First-principles data

r2SCAN+rVV10 predicts that a freestanding (101)-oriented rutile TiO2 (P42/mnm) film 6 cation layers thick (under +2% biaxial strain, clean surfaces) (remark: the same calculation in HSE06 missed its lab check; the k-mesh can miss a band edge) has an ionisation energy from the bulk band edge (mean of both faces) of 6.79 eV.
rev-vdW-DF2//r2SCAN+rVV10 gives the etch step (*O)SiF3 + HF(g) → *OH + SiF4(g) (HF breaking the last Si-O back bond; once the site has reacted with 1 HF) on amorphous SiO2 with 4.1 OH per nm² (at a site where one Si atom starts bonded to F at 1.56, F at 1.57, F at 1.57, O at 1.59 Å, 1.45 nm² cell) (remark: not checked against measurements; one patch of a glass that a learned potential made; one site of one small amorphous model; the surface is metastable, as it has a lower form) a pre-reaction adsorption energy, negative for a bound state of -0.69 eV, an energy of reaction between the separated reactants and the separated products of -0.10 eV, a most favorable ΔEr among the sites examined, with reactants and products both at infinite separation of -0.22 eV, a reaction energy with products still adsorbed, relative to the separated reactants of -0.33 eV and an energy to desorb the gaseous product of 0.22 eV.
ωB97M-V/SMD//B3LYP-D4 predicts that the formation of P(O)(OH)2(OGeF3) and SiH3(OH) from H3PO4 and GeF3(OSiH3) in aqueous solution (pure water as a continuum only, non-dissociated solutes at 1 mol/L) (remark: checked against only a few measurements) has a reaction free energy at 25 °C of 19.2 kJ/mol and an Eel(products) − Eel(reactants) of 16.3 kJ/mol.
r²SCAN predicts that diffusion of Ni-site Cr via Ni vacancies in B31 nickel monosilicide (path: the lowest for long-range travel along one line) (remark: a rival form or path lies close; not checked against measurements) has a lowest principal component of the activation elastic dipole tensor, transition state minus the orientation average of the ground state (positive if the crystal expands) of -5.2 eV, an intermediate principal value of the saddle-point elastic dipole tensor relative to the orientation-averaged ground state (positive = expansive) of 0.5 eV and a highest principal value of the activation elastic dipole tensor (saddle point minus orientation-averaged ground state, positive for expansion) of 17.2 eV.
detailed balance with unit sticking on r2SCAN+rVV10//rev-vdW-DF2 gives Hdmpd adsorbed on Ru(10-11) (Hdmpd: 2,4-dimethyl-1,3-pentadiene) (remark: the same calculation in rev-vdW-DF2 missed its lab check on binding energies) a log10(k_des/s⁻¹) at 200 °C of -15.0, a log10(k_des/s⁻¹) at 300 °C of -9.0 and a log10(k_des/s⁻¹) at 400 °C of -4.8.
PBE0-D3(BJ)//ωB97X-D3(BJ) gives the gas-phase ion-pair formation e⁻ + Ru(allyl)I(CO)2 → Ru(allyl)(CO)2⁺ + I⁻ + e⁻ (remark: not checked against measurements) a thermochemical threshold Eth(0 K) of 6.51 eV.
LAK on r2SCAN geometries predicts that an O atom (bonded to 3 In and 1 Ga; 3.28 Å from the defect) at an O vacancy holding two H (charge +2; as one H on metal and a hydroxyl; the missing O was bonded to 1 In and 2 Ga; nearest metals Ga at 1.8 Å, Ga at 1.9 Å, In at 2.4 Å, Ga at 3.4 Å and In at 3.8 Å) in non-crystalline In-Ga oxide of metal composition In:Ga = 1:1 (remark: such values missed their lab check; a learned potential made the glass) has a ¹⁷O NMR quadrupolar coupling parameter C_Q of 2.19 MHz.
r²SCAN predicts that an In atom (bonded to 5 O; 3.97 Å from the defect) at interstitial H (charge -1; as a hydroxyl; nearest metals Ga at 2.5 Å, In at 2.6 Å, In at 2.9 Å, Ga at 2.9 Å and In at 3.0 Å) in low-density amorphous InGaZnO4 (5.24 g/cm³) (remark: such values missed their lab check, which had only other elements; a learned potential made the glass; metals trap two of the electrons, and in HSE06 such forms are almost never as stable as charge +1; includes a lasting rearrangement of the glass) has a C_Q (e²qQ/h) of ¹¹⁵In of 159 MHz and a quadrupole asymmetry parameter η of 0.33.
r2SCAN+rVV10 predicts that tricarbonyl(trimethylenemethane)ruthenium adsorbed on amorphous WO3 with 4.1 OH/nm² (model of the native oxide on W) (A = 1.46 nm² per cell) (remark: not checked against measurements; one patch of a glass that a learned potential made) has a molecular adsorption energy (negative if bound) of -0.72 eV.
PBE0-D3(BJ) on r2SCAN+rVV10 geometries gives the reaction Si-N + H2O → Si-OH + H-N of one molecule with one Si-N bond in non-crystalline Hf2Si2O5N2 (one representative 1.69 Å bond, attacked Si coordinated by 2 O and 2 N, leaving N by 3 Si at 120° and 151° to that bond) (remark: the same calculation in r2SCAN+rVV10 missed its lab check on reaction energies; a learned potential made the glass; other bonds change too; the search is unsure in glasses with a metal; the attacked bond doesn't fully break) an energy of the product minus that of the free molecule plus the empty glass of 0.96 eV.
PBEsol on r2SCAN+rVV10 geometries predicts that a free-standing (111) film of 8 cation layers cut from polar orthorhombic (Pca21) Hf0.5Zr0.5O2 (polar axis c, Hf and Zr in alternate planes, bare) (remark: not checked against measurements) has a bulk energy difference ΔE, parent phase minus monoclinic (P21/c) phase of 55.2 meV per cation and a difference in vacuum energy level, positively poled face minus negatively poled face of -2.83 eV.
rev-vdW-DF2 gives the reaction Rh(C2H4)2(acac)(g) + 19/2 O3(g) → Rh(s) + 2 C2H4(g) + 3 CO2(g) + 2 CO(g) + 19/2 O2(g) + 7/2 H2O(g) (acac: acetylacetonate) (remark: this method missed its lab check, putting depositions too far uphill) a reaction energy without zero-point or thermal corrections of -29.44 eV, a ΔG_rxn (200 °C, each gas at 1 bar) of -36.32 eV, a ΔG_rxn (300 °C, each gas at 1 bar) of -37.73 eV and a ΔG_rxn (400 °C, each gas at 1 bar) of -39.11 eV.